Calculated properties

formula & symmetry & case & method & result \\
\hline
ZnErCsSe$_{3}$ & Cmcm & missing zinc atom & r²SCAN+rVV10 with HSE06 band edges & zero phonon line (electron capture at charge -1) 1.98 eV; relaxation energy (electron capture at charge -1) 0.62 eV; mean phonon energy (electron capture at charge -1) 15 meV; lower bound on the Huang Rhys factor (electron capture at charge -1) 41.0; classical barrier to nonradiative capture (electron capture at charge -1) 0.74 eV; emission peak if radiative (electron capture at charge -1) 1.35 eV \\
SnPO$_{3}$F & P2$_{1}$/c & indium dopant on a tin site & r²SCAN+rVV10 with HSE06 band edges & zero phonon line (electron capture at charge 0) 2.55 eV; relaxation energy (electron capture at charge 0) 1.44 eV; mean phonon energy (electron capture at charge 0) 56 meV; classical barrier to nonradiative capture (electron capture at charge 0) 0.22 eV; emission peak if radiative (electron capture at charge 0) 1.11 eV; emission width at 300 K (electron capture at charge 0) 0.75 eV \\